Calculated properties

Calculations on an isolated slab with 8 metal-atom layers built from bulk ferroelectric Pca21 Hf0.5Zr0.5O2 in the (101) orientation (polar along c, Hf and Zr ordered in alternate layers, after adsorption of 3 HF on each face of the 37 Å² cell) with r2SCAN on r2SCAN+rVV10 geometries (remark: not checked against measurements) yield an energy of the parent bulk crystal relative to the bulk monoclinic (P21/c) phase of 54.6 meV per cation.